DFT results

SrBaSeTe (#160); PBEsol; K0: 38 GPa
Ca2CdSbBi (#36); PET-OMAD-S+D3(BJ) (machine-learned potential); K0: 41 GPa
HfTa3P4 (#221); PBEsol; K0: 186 GPa
AgRu7 (#123); GFN1-xTB (tight binding); K0: 174 GPa